Simulation summary

Sr2SiGeN4 [I-4] by DD-r²SCANH -> theoretical electronic band gap 5.4 eV
MgNa₂SiS₄ [I4̄2m, No. 121] by r²SCAN+D3(BJ)-ATM -> volume 20 Å^3/atom